[PET-OMat-S+D3(BJ) (machine-learned potential)] SnSSe in Cm, #8, 2D sheet, 2L: cleavage energy E_cl = 0.4 J/m^2
[PBE+D3(BJ)] Al2SeS in R3m, #160: calculated band-gap energy = 1.3 eV